Cd1 Hg4 S2 Te3 (Cm, #8) | r2SCAN | average volume per atom 32 Å³/atom
FrVTe2 (francium vanadium telluride) (C2/c, #15) | PBEsol | average volume per atom 39 Å³/atom
åkermanite-type Sr2CuSi2O7 | r2SCAN+D4 | average volume per atom 14 Å³/atom
MgCdCu2O4 (Cmmm) | SevenNet-0 (machine-learned potential) | average volume per atom 11 Å³/atom
Y3AuZn2AlGa2 (Amm2) | MACE-MPA-0 (machine-learned potential) | average volume per atom 21 Å³/atom
Ag4 Ba2 Ca2 F4 S1 Te3 (I4mm, #107) | HSE06 | average volume per atom 22 Å³/atom
Pb2Sn2HgS5 (Cm) | PET-OMAD-S (machine-learned potential) | average volume per atom 24 Å³/atom
Pd5PtAl2 intermetallic (I4/mmm, #139) | r2SCAN | average volume per atom 15 Å³/atom
Hf9Ta2NbO3 (P-3m1) | SevenNet-l3i5 (machine-learned potential) | average volume per atom 17 Å³/atom
Po2 S1 Se1 Zn4 (I-42m, #121) | PBEsol | average volume per atom 26 Å³/atom
Cd1 Hg6 S4 Se1 Te2 (Cm, #8) | HSE06 | average volume per atom 29 Å³/atom
GdAlF6 (gadolinium aluminum fluoride) (Fm-3m, #225) | r2SCAN | average volume per atom 16 Å³/atom